Calculated properties

At the r2SCAN meta-GGA level, the v(O)–Ge(Si) pair in α-quartz SiO2 (charge 0, atom: O with 1 Si at 1.61 Å and 1 Ge at 1.78 Å, 1.8 Å from the defect) shows a ground-state Bader charge of O of -1.47 e and a change in O Bader charge relative to the perfect crystal of 0.16 e.
At the PBE0-D3(BJ) on r2SCAN+rVV10 geometries level, the reaction As-As + H2O → As-OH + H-As of one molecule with one As-As bond in amorphous As2Se3 (at one 2.55 Å bond picked as typical, with the attacked As bonded to 2 Se and 1 As, and the leaving As to 2 Se and 1 As at angles of 101° and 103° to the bond) (remark: a learned potential made the glass) shows a calculated electronic gap of the cell at k = 0 before the gas molecule enters of 2.53 eV and a calculated Γ-point electronic gap of the cell in the initial state (molecule in place, not yet reacted) of 2.51 eV.
At the a mean-field microkinetic model on r2SCAN+rVV10//rev-vdW-DF2 (worse than guessing on published processes) level, the MoF5/Si2H6 thermal ALD process for MoSi2 on Si-terminated hexagonal MoSi2(10-11) (doses: 10 Pa for 2 s then 100 Pa for 10 s, with 5 s purges) (remark: this model missed its lab check; some by-products' volatility is assumed; saturation is unsure, as dense layers rebuild the surface; self-limited growth, off the film's composition) shows a net Mo deposition per ALD cycle at 100 °C of 0.45 atoms/nm² and a net Si deposition per ALD cycle at 100 °C of 0.29 atoms/nm².
At the r2SCAN + transition-state theory with a kT/h prefactor level, an O vacancy near the interface of amorphous Al2O3 on bixbyite In2O3(001) (1.1 Å into the amorphous Al2O3 from interface 2, total charge +1, reaction: H in the O vacancy → the vacancy + H on a nearby anion) (remark: one path at one site in one model; an end point may not be fully relaxed; more than one step, with one saddle converged; not checked against measurements) shows a log10 k_f (k_f in s⁻¹, ZPE-corrected) at 125 °C of -10.4 and a log10 k_f (k_f in s⁻¹, ZPE-corrected) at 400 °C of -0.6.
At the r2SCAN ΔSCF on r2SCAN+rVV10 geometries level, a C atom (in C6H18HfN3; bonded to 3 H and N; C-N 1.48 Å; one of 5 alike) of the adsorbed product of the step Hf(NMe2)4 → Hf(NMe2)3* + NMe2* on clean AlN(10-10) slab (θ = 1.08 nm⁻²) (remark: not checked against measurements; the product may have lower forms) shows a C 1s core-level shift with respect to C bound to 3 H and N in gas-phase Hf(NMe2)4 of -0.13 eV, a carbon 1s chemical shift (initial-state part, relative to carbon bonded to 3 H and N in TDMAH vapour) of 1.16 eV and a C 1s BE shift, final-state part (ref. C bonded to 3 H and N in TDMAH gas) of -1.29 eV.
According to ωB97M-V//ωB97X-D3(BJ), the gas-phase ligand exchange Ir(CH2CHCH2)(CO)3 + BH3 → IrH(CO)3 + BH2CH2CHCH2 has a κ_Eckart (highest TS, 100 °C) of 1, a κ_Eckart (highest TS, 200 °C) of 1, a κ_Eckart (highest TS, 300 °C) of 1 and a κ_Eckart (highest TS, 400 °C) of 1.
At the optB88-vdW//rev-vdW-DF2 level, HCOO* on Ru(10-11) (lateral cell area: 0.93 nm²) shows a Ē_f per adsorbate (θ = 1.1 nm⁻², zero of energy: H2O(g), CH4(g), H2(g)) of 0.37 eV, a Ē_f per adsorbate (θ = 2.2 nm⁻², zero of energy: H2O(g), CH4(g), H2(g)) of 0.37 eV, a Ē_f per adsorbate (θ = 3.2 nm⁻², zero of energy: H2O(g), CH4(g), H2(g)) of 0.39 eV, a Ē_f per adsorbate (θ = 4.3 nm⁻², zero of energy: H2O(g), CH4(g), H2(g)) of 0.37 eV, a Ē_f per adsorbate (θ = 5.4 nm⁻², zero of energy: H2O(g), CH4(g), H2(g)) of 0.41 eV and a Ē_f per adsorbate (θ = 6.5 nm⁻², zero of energy: H2O(g), CH4(g), H2(g)) of 0.43 eV.
At the HSE06 on r2SCAN geometries level, an O atom (bonded to 4 In; 2.75 Å from the defect) at an O vacancy holding two H (charge +2; as one H on metal and a hydroxyl; the missing O was bonded to 3 In and 1 Zn; nearest metals Zn at 1.9 Å, In at 2.1 Å, In at 2.2 Å, In at 2.4 Å and In at 3.6 Å) in amorphous multicomponent oxide with In, Ga and Zn cations in a mole ratio of 4:1:1 (remark: such values missed their lab check; a learned potential made the glass) shows a ¹⁷O C_Q of 1.61 MHz.
At the HSE06 hybrid DFT level, O vacancy with added H near the amorphous HfO2/amorphous InGa3Zn2O8 interface (in the amorphous InGa3Zn2O8, 2.5 Å away from interface 1) (remark: one site in one model; includes a wider rearrangement of the stack; a lower structure may be missing; the passivant doesn't stay bonded at the defect; not checked against measurements) shows a passivation reaction energy referenced to H2 molecules, with the Fermi level at mid-gap of amorphous InGa3Zn2O8 (negative = exothermic) of -2.28 eV.
At the harmonic transition-state theory on RPBE//rev-vdW-DF2 level, the reaction Mo(CH2CHCH2)Cp(CO)2* → MoCp(CO)2* + CH2CHCH2* on Mo(110) precovered with 1.7 (Cp) per nm² (lateral cell area: 1.75 nm²) (remark: no saddle, as the path falls straight to the products; may be too fast, as any rise to the separated fragments isn't counted) shows a log₁₀ of the reaction probability per gas-surface collision at 300 °C, without blocking by the layer of 0.0.
According to rev-vdW-DF2 with HSE06 band edges, the B(Ti) defect in rutile (TiO2) (μ_i = μ_i(pure element) for every species) (remark: not checked against measurements) has a formation energy for E_F in the middle of the band gap of 3.94 eV and a q minimizing the formation energy E_f(q) at E_F = E_g/2 above the VBM of -1 e.
At the DD-r2SCAN level, the v(O)–C(O) pair in m-ZrO2 (ground-state configuration in each charge state) (remark: not checked against measurements) shows a minimum principal component of the elastic dipole tensor, charge state -2, Fermi level at the valence band maximum (positive for expansion) of 3.4 eV, an elastic dipole tensor, middle principal component, q = -2, E_F at VBM, positive if the defect expands the lattice of 6.2 eV and a largest elastic dipole eigenvalue at charge -2, Fermi energy at the valence-band maximum (positive if the lattice expands) of 16.3 eV.
At the PBE0-D3(BJ)/SMD//B3LYP-D4 level, AcOOH-mediated oxidation of the silicon model compound Si(SiH3)(OH)F–SiH3 at its Si–Si bond in water (3 additional explicit water molecules, 1 M etchant, stepwise oxidation) (remark: this method missed its lab check) shows a ΔG of the reactant complex vs. separated reactants (25 °C) of 14.6 kJ mol⁻¹, a G(TS1) − G(separated reactants) for Si–O bond formation with H transfer at 25 °C of 42.8 kJ mol⁻¹, a G(adduct intermediate) − G(separated reactants) at 25 °C of 42.2 kJ mol⁻¹, a G_rel of TS2 (Si–O formation, Si–Si and O–O scission, 25 °C, zero at isolated reactants) of 50.6 kJ mol⁻¹ and a Gibbs free energy of the product complex relative to the separated reactants at 25 °C of -510.5 kJ mol⁻¹.
At the PBE0-D3(BJ)//ωB97X-D3(BJ) level, the reaction ZrCl4(NH3)(g) + e⁻ → ZrCl3(NH3)⁺(g) + Cl(g) + 2e⁻ (remark: not checked against measurements) shows a thermodynamic threshold energy at 0 K of 10.92 eV.
According to r2SCAN meta-GGA, an In atom (neighbours O at 2.01, 2.06, 2.07 and 2.10 Å; nearest metal Zn at 3.25 Å; 4.76 Å from the defect) at an O vacancy (charge +1; the missing O was bonded to 2 In and 1 Ga; nearest metals Ga at 1.7 Å, In at 2.3 Å, In at 2.3 Å, Ga at 3.3 Å and Zn at 3.3 Å) in amorphous InGaZnO4 of low density (4.75 g/cm³) (remark: a learned potential made the glass; this form is never the stable one in HSE06) has an integrated s spin density within the atom's PAW sphere of 0.007 electrons, a p component of the local spin magnetization in the PAW sphere of 0.003 electrons and a d-projected spin population within the atomic PAW sphere of 0.001 electrons.
At the scalar-relativistic r2SCAN level, the C + Nb system (two neutral atoms in free space) (lowest state found, E_int/V_nn, with V_nn the nuclear repulsion energy) (remark: not checked against measurements) shows a screening function Φ(R = 0.9 Å) of 0.0152, a screening function Φ(R = 1 Å) of 0.00929, a screening function Φ(R = 1.1 Å) of 0.00513, a screening function Φ(R = 1.2 Å) of 0.00231, a screening function Φ(R = 1.3 Å) of 0.000409 and a screening function Φ(R = 1.4 Å) of -0.000869.
According to rev-vdW-DF2, an antiparallel bilayer of MoS2 in AbA CbC stacking (stacking written from the bottom layer up, anion sites capitalized) (remark: not checked against measurements) has a rigid-layer shear mode frequency of 17.4 cm-1 and a rigid-layer LBM frequency of 34.1 cm-1.
At the B2GP-PLYP-D3(BJ)//ωB97X-D3(BJ) level, the gas-phase ion-pair formation e⁻ + SeH(SiH3) → SeH⁻ + SiH3⁺ + e⁻ (remark: not checked against measurements) shows a thermodynamic threshold energy at 0 K of 9.14 eV.
At the rev-vdW-DF2//r2SCAN+rVV10 level, the reaction SiCl2(g) + H* → SiHCl2* (insertion in a surface bond) at a surface Si atom on H-covered Si(111) (1.15 nm² cell) (remark: not checked against measurements) shows an adsorption energy prior to reaction, negative for binding of -0.39 eV and a reaction energy from separated reactants to product of -1.65 eV.
At the HSE06 hybrid DFT level, vacant O site in amorphous In–Ga–Zn oxide (In:Ga:Zn = 3:1:2) (mean over samples) (remark: a learned potential made the glass; not checked against measurements; the RPA puts such levels lower in energy; some of its traps are shallow in r2SCAN, and may ionise in a larger cell) shows an energy of the conduction band minimum relative to the (+2/0) transition level, between each charge state's most favourable site of -0.42 eV.
According to HISS + transition-state theory with r2SCAN prefactors, an O vacancy holding one H in amorphous In-Ga-Zn oxide (In:Ga:Zn = 2:1:2) (mean over sites) (remark: a learned potential made the glass; not checked against measurements; in r2SCAN it would probably ionise first at some sites) has an order of magnitude (log10) of the per-second rate of the lowest-barrier hop from H on metal to hydroxyl at 100 °C, charge +1 of -5.6, an order of magnitude (log10) of the per-second rate of the lowest-barrier hop from H on metal to hydroxyl at 250 °C, charge +1 of -0.3 and an order of magnitude (log10) of the per-second rate of the lowest-barrier hop from H on metal to hydroxyl at 400 °C, charge +1 of 2.7.
According to r2SCAN+rVV10//rev-vdW-DF2, an adlayer of EtCp on Si-terminated CoSi2(111) (lateral cell area: 1.49 nm²) (remark: not checked against measurements; lies above a mixture of thinner and denser layers in rev-vdW-DF2) has an E_f per adsorbate at 3.4 nm⁻² (average, referenced to CH4(g) and H2(g)) of 7.44 eV.
According to DFT-LDA, vacancy-compensated Zn-substituted B1-Al0.75Sc0.25N (dopant cation fraction 6.25%, 2.08% of N sites empty) (zero stress, one Al33Sc12Zn3N47 special quasirandom structure (SQS)) (remark: the same calculation in HSE06 missed its lab check) has a calculated bandgap energy (counting any defect levels) of 0.75 eV.
According to r2SCAN+rVV10, the band of the antisymmetric C-H stretch of CH3 bonded to C (6 modes per cell) at the reacting site after the step O-H* + Hf(NEtMe)4 → O-Hf(NEtMe)3* + HNEtMe on dimerized Ge(100)-(2×1) slab with one Ge–OH and one Ge–H bond per dimer (all Ge–OH on the same side of the row) (A_cell = 1.3 nm²) (remark: the product may have lower forms) has a mean bond distance of the stretching bonds of 1.094 Å and a longitudinal interatomic force constant (Cartesian IFC) of the bond of 29.6 eV/Å².